First-principles data

two-step thermal ALD of Ir on the Ir(111) substrate (A: Ir(Me-amd)(CO)2, B: CH3CH2OH), doses: 10 Pa for 2 s then 100 Pa for 10 s, with 5 s purges, Me-amd: N,N'-dimethylacetamidinate | a mean-field microkinetic model on rev-vdW-DF2 (worse than guessing on published processes) (remark: this model missed its lab check; the model has no sink for the precursor's carbon, so any that stays limits growth; no growth of Ir, with solid C favoured; that may be false, as this functional puts deposition too far uphill) | net Ir GPC at 100 °C 0.039 atoms/nm²